Computed values

crystal & symmetry & system & measured & method & result \\
\hline
GaN & P-6m2 & - & GaN (hexagonal, P63mc): density = 6.1 g/cm³ (293 K) & r²SCAN+rVV10 & ρ 5.290 g/cm^3; mean nearest-neighbor separation 1.845 Å; lattice parameter a 3.196 Å; lattice constant c 5.942 Å; average nearest-neighbor distance at the 3-coordinate Ga site 1.845 Å \\
C15 Mo₂Hf & - & - & - & GGA-PBE & density of states N(E) averaged over approximately EF ± 0.2 eV 0.534 states/eV per atom \\
MnCo & P-6m2 & +3% uniaxial strain along [0001] & - & PET-MAD-S 1.6 (machine-learned potential) & mean atomic volume 10 Å3/atom \\
ZnSiN₂ & P3m1 & (0001) biaxial strain, ε = +1.5% & - & PET-OMat-S (machine-learned potential) & strain energy Es 5.402 meV per atom; average in-plane stress (tensile positive) 5.274 GPa \\
PtTi₆ZrSi₈ & Pm & 5 GPa & - & r²SCAN & mean atomic volume 15 Å3/atom \\
TiSi₃O₈ & P3m1 & (10-10) biaxial strain, ε = +3% & - & GGA-PBEsol & mean atomic volume 19 Å3/atom \\
Cs₆OCl₄ & R-3c & [0001] axis strained uniaxially by -1% & - & DFT-LDA & hole effective mass (harmonic mean over directions) 4.481 mₑ \\
FeTa₃S₆ & P6₃22 & - & - & AM05 & magnetic moment 0.0 μB/atom \\